First-principles data

HSE06 on r²SCAN+rVV10 geometries predicts that zinc blende GaN with Zn on 25% of the cation sites and Mo on 8.33% of the cation sites (stress-free, one quasi-random Ga32Zn12Mo4N48 cell) (remark: not checked against measurements; an electronic state is unsure) has a VBM relative to wurtzite, aligned at the anions of -0.48 eV and a shift of the conduction band minimum from its wurtzite-phase value, referenced to the anions of 0.18 eV. HSE06 on r²SCAN+rVV10 geometries gives Li/Ta co-substituted AlN in the layered hexagonal phase, kept flat, with cation-site fractions of 16.7% and 16.7%, respectively (relaxed lattice parameters and positions (zero stress), one Al32Li8Ta8N48 SQS, no configurational averaging) (remark: not checked against measurements) a VBM relative to wurtzite, aligned at the anions of -0.25 eV and a shift of the conduction band minimum from its wurtzite-phase value, referenced to the anions of -0.06 eV. HSE06 on r²SCAN+rVV10 geometries predicts that Mg/Ge co-substituted AlN in the layered hexagonal phase, kept flat, with cation-site fractions of 8.33% and 8.33%, respectively (relaxed lattice parameters and positions (zero stress), one Al40Mg4Ge4N48 SQS, no configurational averaging) (remark: not checked against measurements) has a VBM relative to wurtzite, aligned at the anions of 0.82 eV and a shift of the conduction band minimum from its wurtzite-phase value, referenced to the anions of 0.14 eV. HSE06 on r²SCAN+rVV10 geometries gives zinc blende AlN co-doped with 8.33% Be and 8.33% Si on the cation sites (relaxed lattice parameters and positions (zero stress), one Al40Be4Si4N48 SQS, no configurational averaging) (remark: not checked against measurements) a VBM relative to wurtzite, aligned at the anions of 0.00 eV and a shift of the conduction band minimum from its wurtzite-phase value, referenced to the anions of -1.31 eV.